First-principles data

Calculations on CdPtCl6 (space group P-31c) with r²SCAN+rVV10 yield an effective mass of conduction electrons within the a–b plane of 8.5 m_e and an effective mass of electrons along the crystallographic c axis of 3.0 m_e.

With r²SCAN, we obtain for Ba4InTaO8 (space group Cmmm) an electron effective mass along [100] of 0.51 m_e, an effective mass of electrons along the crystallographic c axis of 0.52 m_e and an electron effective mass along b of 0.78 m_e.

With r²SCAN+U, we obtain for SrHfVO5 (space group C2/c) an electron effective mass along b of 2.0 m_e, an electron effective mass in a direction tilted 2 degrees from the a axis of 2.0 m_e and a conduction-band effective mass at 2° from the normal to the (001) plane of 2.7 m_e.

Calculations on RbUH2Br8 (space group P-1) with r²SCAN+rVV10 yield an effective electron mass at 13° to the [1−10] direction of 7.2 m_e, an effective electron mass at 19° to the [11−1] direction of 16 m_e and an electron effective mass m_e* at 19° from c of 31 m_e.

Calculations on C17H16N4 (space group Pc) with r²SCAN+rVV10 yield an electron effective mass m_e* at 3° from c of 3.6 m_e and an effective mass of electrons at an angle of 3° to the normal of the (100) plane of 5.8 m_e.

Calculations on NaCr2MoF8 (space group C2/m) with r²SCAN+U yield an electron effective mass along b of 1.2 m_e, a conduction-band effective mass at 2° from the normal to the (001) plane of 7.2 m_e and an electron effective mass in a direction tilted 2 degrees from the a axis of 19 m_e.

Calculations on RbAuPo2 (space group P4/mbm) with r²SCAN+rVV10 yield an effective mass of conduction electrons within the a–b plane of 1.5 m_e and an effective mass of electrons along the crystallographic c axis of 0.23 m_e.

Calculations on C11H15CrN2O10 (space group C2/c) with r²SCAN+rVV10 yield an effective mass of electrons along the crystallographic c axis of 1.8 m_e.

With r²SCAN+rVV10, we obtain for cobalt(II) perchlorate (space group R-3) an effective mass of conduction electrons within the a–b plane of 25 m_e.

With r²SCAN+rVV10, we obtain for InAsSe3 (space group C2/m) an electron effective mass along b of 0.13 m_e, an effective mass of electrons at an angle of 9° to the normal of the (100) plane of 0.37 m_e and an electron effective mass m_e* at 9° from c of 4.7 m_e.

Calculations on RbLiTcCl6 (space group P-31c) with r²SCAN+rVV10 yield an effective mass of conduction electrons within the a–b plane of 11 m_e and an effective mass of electrons along the crystallographic c axis of 46 m_e.

Calculations on CuNiAlF6 (space group P-31c) with r²SCAN+U yield an effective mass of conduction electrons within the a–b plane of 35 m_e.

With r²SCAN+rVV10, we obtain for C18H10S2 (space group P21/c) an electron effective mass along b of 2.1 m_e and an effective electron mass at 13° to the [101] direction of 43 m_e.

Calculations on AgPtF4 (space group I4/mcm) with r²SCAN yield an effective mass of conduction electrons within the a–b plane of 3.2 m_e.

With r²SCAN, we obtain for Rb2ThMo3O12 (space group C2/c) an effective mass of electrons along the crystallographic c axis of 2.4 m_e.

Calculations on Ca2SiS8O28 (space group P21/c) with r²SCAN yield an electron effective mass in a direction tilted 22 degrees from the a axis of 0.75 m_e, an electron effective mass along b of 0.79 m_e and an effective electron mass at 15° to the [101] direction of 0.81 m_e.

With r²SCAN, we obtain for xanthoconite silver thioarsenite an electron effective mass along b of 1.4 m_e, an effective mass of electrons at an angle of 10° to the normal of the (100) plane of 1.4 m_e and an electron effective mass m_e* at 10° from c of 1.6 m_e.

With r²SCAN+rVV10, we obtain for Cs4K3NaBr8 (space group R-3m) an effective mass of conduction electrons within the a–b plane of 0.39 m_e and an effective mass of electrons along the crystallographic c axis of 0.40 m_e.

Calculations on Pd(BF4)F (space group C2/c) with r²SCAN+rVV10 yield an effective mass of electrons along the crystallographic c axis of 3.7 m_e.

Calculations on Ac2CuP2O (space group C2/m) with r²SCAN yield an electron effective mass in a direction tilted 3 degrees from the a axis of 0.22 m_e, an electron effective mass along b of 0.45 m_e and a conduction-band effective mass at 3° from the normal to the (001) plane of 1.1 m_e.

Calculations on KCu2P (space group I41/amd) with r²SCAN yield an effective mass of conduction electrons within the a–b plane of 0.15 m_e and an effective mass of electrons along the crystallographic c axis of 5.4 m_e.

Calculations on KNa(BH4)2 (space group R-3m) with r²SCAN yield an effective mass of conduction electrons within the a–b plane of 0.76 m_e and an effective mass of electrons along the crystallographic c axis of 0.75 m_e.

With r²SCAN, we obtain for LiCdPS4 (space group I-4) an effective mass of conduction electrons within the a–b plane of 2.3 m_e and an effective mass of electrons along the crystallographic c axis of 0.79 m_e.

With r²SCAN+rVV10, we obtain for AcBrClF (space group R3m) an effective mass of conduction electrons within the a–b plane of 0.72 m_e and an effective mass of electrons along the crystallographic c axis of 1.2 m_e.

With r²SCAN+rVV10, we obtain for CdZnTeSe (space group Cc) an effective mass of electrons at an angle of 16° to the normal of the (100) plane of 0.11 m_e, an electron effective mass along b of 0.11 m_e and an electron effective mass m_e* at 16° from c of 0.11 m_e.

Calculations on RbMnTiCl6 (space group C2/c) with r²SCAN+U+rVV10 yield an effective mass of electrons at an angle of 2° to the normal of the (100) plane of 7.5 m_e.

Calculations on SrPt(PO4)2 (space group C2/c) with r²SCAN yield an electron effective mass along b of 1.0 m_e, a conduction-band effective mass at 20° from the normal to the (001) plane of 6.8 m_e and an effective mass of electrons in the [10−1] direction of 40 m_e.

With r²SCAN+rVV10, we obtain for C10H12CoN6O6 (space group C2/c) an effective mass of electrons at an angle of 11° to the normal of the (100) plane of 9.3 m_e, an electron effective mass along b of 13 m_e and an electron effective mass m_e* at 11° from c of 33 m_e.

Calculations on C28H22Cl2N2 (space group P-1) with r²SCAN+rVV10 yield an electron effective mass in a direction tilted 4 degrees from the a axis of 2.1 m_e, an electron effective mass at 4° from the normal to the ac plane of 6.5 m_e and a conduction-band effective mass at 2° from the normal to the (001) plane of 14 m_e.

Calculations on Ca2Sn2S5 (space group Cmc21) with r²SCAN+rVV10 yield an electron effective mass along [100] of 0.22 m_e, an effective mass of electrons along the crystallographic c axis of 0.79 m_e and an electron effective mass along b of 12 m_e.

With r²SCAN+rVV10, we obtain for Rb4AgAuBi2 (space group C2/m) an effective electron mass at 9° to the [101] direction of 0.20 m_e, an effective electron mass at 20° to the [10−1] direction of 0.26 m_e and an electron effective mass along b of 0.29 m_e.

With r²SCAN, we obtain for BaCu3F9 (space group Amm2) an electron effective mass along [100] of 2.6 m_e, an electron effective mass along b of 9.2 m_e and an effective mass of electrons along the crystallographic c axis of 13 m_e.